r²SCAN gives Ga2LaYO6 (R32) an electron band mass of 0.51 m_0. PBE predicts that SnGeSi4 (P-1) (remark: doubtful) has an electron band mass of 0.27 m_0. PBEsol+D3(BJ) gives LiNbO3-type MgSiO3 an electron band mass of 0.43 m_0. revPBE predicts that ScInGaAlS6 (Cm) has an electron band mass of 0.64 m_0. PBE+D3 gives a two-dimensional structure of ordered In0.5Ga0.5S (P-3m1) (1L) an electron band mass of 0.22 m_0. PBEsol gives ordered Zn0.5Cd0.5Ga2O4 (F-43m) an electron band mass of 0.21 m_0. PBEsol predicts that In4AlGaP6 (P1) has an electron band mass of 0.09 m_0. r²SCAN predicts that GeCSi4 (P-1) has an electron band mass of 0.27 m_0. PBEsol gives GaAl5AsP5 (Pmm2) an electron band mass of 0.31 m_0. PBE+D3+U predicts that ordered Mg0.25Cd0.25Zn0.5O (Cm) has an electron band mass of 0.20 m_0. LDA gives BeAl2O4 (P21/m) an electron band mass of 0.46 m_0. rSCAN predicts that Ca2TiSnO6 (P4/mmm) (remark: doubtful) has an electron band mass of 1.89 m_0. PBEsol predicts that InGaAl4As6 (C222) has an electron band mass of 0.08 m_0. PBE+D3(BJ) gives ordered K0.5Rb1.5FCl (Pm) an electron band mass of 0.49 m_0. r²SCAN gives ordered HfSi0.5Ge0.5O4 (Cmmm) an electron band mass of 0.44 m_0. PBEsol+D3 gives a two-dimensional structure of BiSbS3 (C2/m) (1L) an electron band mass of 0.15 m_0. PBEsol gives Al3In2GaP3As3 (Cm) an electron band mass of 0.10 m_0. rev-vdW-DF2 predicts that ordered WSe1.5Te0.5 (Pmn21) (remark: doubtful) has an electron band mass of 0.61 m_0. PBE+D3(BJ) gives Bi2InSbTeSe5 (Cm) an electron band mass of 0.25 m_0. PBEsol gives Lu2TaNbO8 (P2) an electron band mass of 3.96 m_0. revPBE+D3(BJ) predicts that Li4Ag4S3O (Imm2) has an electron band mass of 0.40 m_0. PBEsol gives ordered ZnTe0.25S0.25Se0.5 (Pm) an electron band mass of 0.11 m_0. PBEsol gives ordered Sn0.125Ge0.125Si0.75O2 (C2/m) an electron band mass of 0.40 m_0. PBEsol predicts that Mn2SO3 (Pmc21) (remark: doubtful: the gap is so narrow that the bands may be inverted) has an electron band mass of 0.48 m_0. PBEsol predicts that BaSc2ZrO6 (Pmc21) has an electron band mass of 1.38 m_0. PBE+D3 gives ordered Mg0.2Cd0.4Zn0.4Te (Imm2) an electron band mass of 0.10 m_0. PBE gives Al6PAs2Sb3 (Pm) an electron band mass of 0.20 m_0. revTPSS gives a two-dimensional structure of P-AuBr (4-layer) an electron band mass of 0.66 m_0. PBE gives ordered Sn0.5Ge0.25Si0.25O2 (C2) an electron band mass of 0.52 m_0. r²SCAN gives ilmenite NaSbO3 (R-3) an electron band mass of 0.41 m_0. PBE predicts that MgZnSiO4 (C2/m) has an electron band mass of 0.36 m_0. r²SCAN+D3(BJ) gives ordered InTe0.5Se0.5 (P63mc) an electron band mass of 0.10 m_0.